Computed values

| compound | system | functional | remark | result |
|---|---|---|---|---|
| native cobalt oxide, modelled as wurtzite CoO(0001) with 5.7 bridging OH/nm² | reaction [C4H9S]* + MoCl5 → Cl* + [C4H9S]MoCl4 at a full inhibitor layer of butanethiol (bound by BuSH + OH* → C4H9S* + H2O; 5.7 per nm²), lateral cell area: 1.40 nm² | HSE06-D3(BJ)//r2SCAN+rVV10 | not checked against measurements; other bonds change too; the separated products may be too high | overall reaction energy, separated reactants to separated products -0.41 eV |
| the reaction CH3CH2C(O)CCCHCHC* → CH3CH2C(C)O* + CCHCHC* on Mo(321) | - | RPBE//rev-vdW-DF2 | not checked against measurements | energy of reaction with all species adsorbed separately -0.60 eV |
| Mo(NH$_{2}$)(OH)* → MoO(NH$_{2}$)* + H* on the Mo/N-terminated β-Mo$_{2}$N(001) surface | - | rev-vdW-DF2 | this method puts whole depositions too far uphill; the program warned about an electronic state | energy of reaction with all species adsorbed separately -0.79 eV |
| *CH$_{3}$CH$_{2}$CH$_{2}$ → *CH$_{3}$CH$_{2}$CH + *H over Rh(111) | - | optB88-vdW//rev-vdW-DF2 | not checked against measurements | energy of reaction with all species adsorbed separately -0.31 eV |
| methylated amorphous SiO2 (a model of SiOCH), with 2.8 Si-CH3 and 1.4 OH per nm², carrying the product of Ru(chd)(CO)3 → Ru(chd)(CO)2* + CO | reaction Ru(chd)(CO)2* + H2 → Ru(chd)(CO)(H2)* + CO, 1.45 nm² cell | rev-vdW-DF2//r2SCAN+rVV10 | not checked against measurements; one patch of a glass that a learned potential made; the slab may have a lower form | ΔE$_{rxn}$ (separated reactants → adsorbed products) 1.33 eV; overall reaction energy, separated reactants to separated products 1.48 eV; byproduct desorption energy, E$_{des}$ 0.15 eV |
| *CH$_{2}$CCHC → *CHCCHC + *H over Ru(0001) | - | rev-vdW-DF2 | not checked against measurements | energy of reaction with all species adsorbed separately -0.27 eV |
| formation of SiH$_{3}$* and HF* from SiH$_{4}$* and F* on the Si-terminated (021) surface of C49-TiSi$_{2}$ (lattice constants a < c < b) | - | RPBE//rev-vdW-DF2 | not checked against measurements | energy of reaction with all species adsorbed separately 0.18 eV |
| conversion of adsorbed NiCl$_{2}$ and adsorbed SiCl$_{3}$ into adsorbed NiCl and adsorbed SiCl$_{4}$ on Si-terminated NiSi$_{2}$(111) | - | r2SCAN+rVV10//rev-vdW-DF2 | this method puts whole depositions too far uphill | energy of reaction with all species adsorbed separately 0.03 eV |
| the reaction Al(CH3CH(CH2)CH3)3Cl* + Cu* → Al(CH3CH(CH2)CH3)2Cl* + Cu(CH3CH(CH2)CH3)* on Al-terminated θ-CuAl2(001) | - | r2SCAN+rVV10//rev-vdW-DF2 | this method puts whole depositions too far uphill; the surface itself rearranges | energy of reaction with all species adsorbed separately -0.30 eV |
| clean (110) surface of tungsten | reaction Ru(PhEt)(Et-chd) → Ru(PhEt)* + Et-chd* (Ru(PhEt)(Et-chd) = (1-ethyl-1,4-cyclohexadiene)(ethylbenzene)ruthenium), lateral cell area: 1.13 nm² | optB88-vdW//r2SCAN+rVV10 | not checked against measurements | ΔE$_{rxn}$ (separated reactants → adsorbed products) -5.35 eV |
| elementary step CH$_{2}$CHC* + * → CHCHC* + H* on Mo$_{3}$Si(110) with Si termination | - | r2SCAN+rVV10//rev-vdW-DF2 | not checked against measurements | energy of reaction with all species adsorbed separately 0.10 eV |
| reaction Ir(cod)(Cp)* → Ir(cod)* + (Cp)* on Ir(211) | cod: 1,5-cyclooctadiene | r2SCAN+rVV10//rev-vdW-DF2 | this method puts whole depositions too far uphill | energy of reaction with all species adsorbed separately -4.04 eV |